Computed values

When the yttrium cobalt germanide YCo₃Ge₂ (space group P6/mmm) is calculated with PBE, the smallest principal value of the plasma frequency tensor is 2.28 eV, the ħω_p (largest principal component) is 5.83 eV, the square root of the Fermi-surface average of v_F² is 4.30 10⁵ m/s, the product of bulk resistivity and electron mean free path is 15.5 10⁻¹⁶ Ω m², the best-axis ρλ product is 7.2 10⁻¹⁶ Ω m² and the worst-axis ρλ product is 36.5 10⁻¹⁶ Ω m². We ran r2SCAN on the calcium ruthenium phosphide CaRu₂P₂ (space group I4/mmm) and found that its smallest principal value of the plasma frequency tensor is 3.85 eV, its ħω_p (largest principal component) is 4.84 eV, its square root of the Fermi-surface average of v_F² is 6.63 10⁵ m/s, its product of bulk resistivity and electron mean free path is 18.6 10⁻¹⁶ Ω m², its best-axis ρλ product is 14.4 10⁻¹⁶ Ω m² and its worst-axis ρλ product is 21.8 10⁻¹⁶ Ω m². We ran r2SCAN on NiAs-type cobalt monoantimonide and found that its smallest principal value of the plasma frequency tensor is 4.52 eV, its ħω_p (largest principal component) is 5.95 eV, its square root of the Fermi-surface average of v_F² is 5.67 10⁵ m/s, its product of bulk resistivity and electron mean free path is 9.5 10⁻¹⁶ Ω m², its best-axis ρλ product is 8.3 10⁻¹⁶ Ω m² and its worst-axis ρλ product is 13.1 10⁻¹⁶ Ω m². We ran r2SCAN+rVV10 on intermetallic LaAuCd (space group P-62m) and found that its smallest principal value of the plasma frequency tensor is 3.41 eV, its ħω_p (largest principal component) is 4.26 eV, its square root of the Fermi-surface average of v_F² is 3.96 10⁵ m/s, its product of bulk resistivity and electron mean free path is 15.6 10⁻¹⁶ Ω m², its best-axis ρλ product is 11.8 10⁻¹⁶ Ω m² and its worst-axis ρλ product is 18.5 10⁻¹⁶ Ω m². We ran r2SCAN on intermetallic Zr₆OsPb₂ (space group P-62m) and found that its smallest principal value of the plasma frequency tensor is 2.15 eV, its ħω_p (largest principal component) is 4.87 eV, its square root of the Fermi-surface average of v_F² is 2.92 10⁵ m/s, its product of bulk resistivity and electron mean free path is 14.5 10⁻¹⁶ Ω m², its best-axis ρλ product is 7.4 10⁻¹⁶ Ω m² and its worst-axis ρλ product is 27.4 10⁻¹⁶ Ω m². When Y3Ge3Si2 (space group P-62m) is calculated with r2SCAN, the smallest principal value of the plasma frequency tensor is 3.50 eV, the ħω_p (largest principal component) is 3.70 eV, the square root of the Fermi-surface average of v_F² is 4.69 10⁵ m/s, the product of bulk resistivity and electron mean free path is 19.8 10⁻¹⁶ Ω m², the best-axis ρλ product is 17.4 10⁻¹⁶ Ω m² and the worst-axis ρλ product is 21.3 10⁻¹⁶ Ω m². When the calcium cobalt silicide CaCo₂Si₂ (space group I4/mmm) is calculated with r2SCAN, the smallest principal value of the plasma frequency tensor is 3.72 eV, the ħω_p (largest principal component) is 4.91 eV, the square root of the Fermi-surface average of v_F² is 5.55 10⁵ m/s, the product of bulk resistivity and electron mean free path is 16.2 10⁻¹⁶ Ω m², the best-axis ρλ product is 12.8 10⁻¹⁶ Ω m² and the worst-axis ρλ product is 18.8 10⁻¹⁶ Ω m². We ran PBEsol on 2H-niobium disulfide and found that its smallest principal value of the plasma frequency tensor is 2.62 eV, its ħω_p (largest principal component) is 3.62 eV, its square root of the Fermi-surface average of v_F² is 2.96 10⁵ m/s, its product of bulk resistivity and electron mean free path is 14.1 10⁻¹⁶ Ω m², its best-axis ρλ product is 11.2 10⁻¹⁶ Ω m² and its worst-axis ρλ product is 28.8 10⁻¹⁶ Ω m². We ran r2SCAN on ordered HfSe₀.₅S₀.₅ (space group P-6m2) and found that its smallest principal value of the plasma frequency tensor is 0.94 eV, its ħω_p (largest principal component) is 1.17 eV, its square root of the Fermi-surface average of v_F² is 3.41 10⁵ m/s, its product of bulk resistivity and electron mean free path is 196.0 10⁻¹⁶ Ω m², its best-axis ρλ product is 178.6 10⁻¹⁶ Ω m² and its worst-axis ρλ product is 206.1 10⁻¹⁶ Ω m². When C54-titanium disilicide is calculated with r2SCAN, the smallest principal value of the plasma frequency tensor is 5.12 eV, the ħω_p (largest principal component) is 5.45 eV, the square root of the Fermi-surface average of v_F² is 6.53 10⁵ m/s, the product of bulk resistivity and electron mean free path is 12.1 10⁻¹⁶ Ω m², the best-axis ρλ product is 10.7 10⁻¹⁶ Ω m² and the worst-axis ρλ product is 13.8 10⁻¹⁶ Ω m². We ran PBE on the yttrium molybdenum ruthenium boride Y₂MoRuB₄ (space group Pmn2₁) and found that its smallest principal value of the plasma frequency tensor is 0.74 eV, its ħω_p (largest principal component) is 0.95 eV, its square root of the Fermi-surface average of v_F² is 1.53 10⁵ m/s, its product of bulk resistivity and electron mean free path is 118.0 10⁻¹⁶ Ω m², its best-axis ρλ product is 105.1 10⁻¹⁶ Ω m² and its worst-axis ρλ product is 138.8 10⁻¹⁶ Ω m². When Ti₃Mo₂Si₃C (space group P6₃/mcm) is calculated with r2SCAN, the smallest principal value of the plasma frequency tensor is 3.18 eV, the ħω_p (largest principal component) is 4.12 eV, the square root of the Fermi-surface average of v_F² is 3.64 10⁵ m/s, the product of bulk resistivity and electron mean free path is 15.1 10⁻¹⁶ Ω m², the best-axis ρλ product is 11.5 10⁻¹⁶ Ω m² and the worst-axis ρλ product is 17.9 10⁻¹⁶ Ω m². We ran r2SCAN on LiScCu2Al4 (space group I4/mmm) and found that its smallest principal value of the plasma frequency tensor is 4.12 eV, its ħω_p (largest principal component) is 5.65 eV, its square root of the Fermi-surface average of v_F² is 7.29 10⁵ m/s, its product of bulk resistivity and electron mean free path is 14.4 10⁻¹⁶ Ω m², its best-axis ρλ product is 12.6 10⁻¹⁶ Ω m² and its worst-axis ρλ product is 20.0 10⁻¹⁶ Ω m². When intermetallic Y₃Ag₃Hg₂ (space group P-62m) is calculated with r2SCAN, the smallest principal value of the plasma frequency tensor is 2.64 eV, the ħω_p (largest principal component) is 4.75 eV, the square root of the Fermi-surface average of v_F² is 3.54 10⁵ m/s, the product of bulk resistivity and electron mean free path is 18.1 10⁻¹⁶ Ω m², the best-axis ρλ product is 10.6 10⁻¹⁶ Ω m² and the worst-axis ρλ product is 27.9 10⁻¹⁶ Ω m². When the barium rhodium boride BaRh₂B₂ (space group I4/mmm) is calculated with r2SCAN, the smallest principal value of the plasma frequency tensor is 2.39 eV, the ħω_p (largest principal component) is 3.43 eV, the square root of the Fermi-surface average of v_F² is 5.39 10⁵ m/s, the product of bulk resistivity and electron mean free path is 28.6 10⁻¹⁶ Ω m², the best-axis ρλ product is 24.2 10⁻¹⁶ Ω m² and the worst-axis ρλ product is 45.2 10⁻¹⁶ Ω m². We ran r2SCAN on CrB-type YGe (space group Cmcm) and found that its smallest principal value of the plasma frequency tensor is 2.02 eV, its ħω_p (largest principal component) is 5.71 eV, its square root of the Fermi-surface average of v_F² is 5.50 10⁵ m/s, its product of bulk resistivity and electron mean free path is 18.4 10⁻¹⁶ Ω m², its best-axis ρλ product is 8.3 10⁻¹⁶ Ω m² and its worst-axis ρλ product is 69.8 10⁻¹⁶ Ω m². We ran r2SCAN on antiperovskite Y₃InC and found that its smallest principal value of the plasma frequency tensor is 0.72 eV, its ħω_p (largest principal component) is 0.72 eV, its square root of the Fermi-surface average of v_F² is 2.73 10⁵ m/s, its product of bulk resistivity and electron mean free path is 272.5 10⁻¹⁶ Ω m², its best-axis ρλ product is 272.5 10⁻¹⁶ Ω m² and its worst-axis ρλ product is 272.5 10⁻¹⁶ Ω m². We ran r2SCAN on intermetallic BaCu₂Al (space group R-3m) and found that its smallest principal value of the plasma frequency tensor is 2.35 eV, its ħω_p (largest principal component) is 6.08 eV, its square root of the Fermi-surface average of v_F² is 6.98 10⁵ m/s, its product of bulk resistivity and electron mean free path is 14.4 10⁻¹⁶ Ω m², its best-axis ρλ product is 10.7 10⁻¹⁶ Ω m² and its worst-axis ρλ product is 46.4 10⁻¹⁶ Ω m². We ran r2SCAN on the scandium hafnium zirconium nitride ScHf₂ZrN₄ (space group P4/mmm) and found that its smallest principal value of the plasma frequency tensor is 7.86 eV, its ħω_p (largest principal component) is 7.87 eV, its square root of the Fermi-surface average of v_F² is 10.11 10⁵ m/s, its product of bulk resistivity and electron mean free path is 8.3 10⁻¹⁶ Ω m², its best-axis ρλ product is 8.2 10⁻¹⁶ Ω m² and its worst-axis ρλ product is 8.3 10⁻¹⁶ Ω m². We ran PBEsol on intermetallic Hf₂Pb (space group I4/mmm) and found that its smallest principal value of the plasma frequency tensor is 3.39 eV, its ħω_p (largest principal component) is 5.19 eV, its square root of the Fermi-surface average of v_F² is 5.61 10⁵ m/s, its product of bulk resistivity and electron mean free path is 15.5 10⁻¹⁶ Ω m², its best-axis ρλ product is 12.4 10⁻¹⁶ Ω m² and its worst-axis ρλ product is 30.4 10⁻¹⁶ Ω m². We ran r2SCAN on the indium tantalum sulfide InTaS₂ (space group P6₃/mmc) and found that its smallest principal value of the plasma frequency tensor is 3.15 eV, its ħω_p (largest principal component) is 4.34 eV, its square root of the Fermi-surface average of v_F² is 6.01 10⁵ m/s, its product of bulk resistivity and electron mean free path is 20.4 10⁻¹⁶ Ω m², its best-axis ρλ product is 16.5 10⁻¹⁶ Ω m² and its worst-axis ρλ product is 38.6 10⁻¹⁶ Ω m². When the cesium rhodium lead sulfide CsRh₃PbS₂ (space group R-3m) is calculated with PBEsol, the smallest principal value of the plasma frequency tensor is 0.47 eV, the ħω_p (largest principal component) is 2.11 eV, the square root of the Fermi-surface average of v_F² is 2.08 10⁵ m/s, the product of bulk resistivity and electron mean free path is 36.1 10⁻¹⁶ Ω m², the best-axis ρλ product is 24.9 10⁻¹⁶ Ω m² and the worst-axis ρλ product is 368.6 10⁻¹⁶ Ω m². We ran PBEsol on Sr₃Ge₂N₂ (space group P2₁/m) and found that its smallest principal value of the plasma frequency tensor is 0.52 eV, its ħω_p (largest principal component) is 3.81 eV, its square root of the Fermi-surface average of v_F² is 5.15 10⁵ m/s, its product of bulk resistivity and electron mean free path is 49.6 10⁻¹⁶ Ω m², its best-axis ρλ product is 17.5 10⁻¹⁶ Ω m² and its worst-axis ρλ product is 921.2 10⁻¹⁶ Ω m². When intermetallic NbW₂Al₈ (space group C2/m) is calculated with PBE, the smallest principal value of the plasma frequency tensor is 1.59 eV, the ħω_p (largest principal component) is 1.91 eV, the square root of the Fermi-surface average of v_F² is 1.82 10⁵ m/s, the product of bulk resistivity and electron mean free path is 29.9 10⁻¹⁶ Ω m², the best-axis ρλ product is 26.3 10⁻¹⁶ Ω m² and the worst-axis ρλ product is 37.0 10⁻¹⁶ Ω m².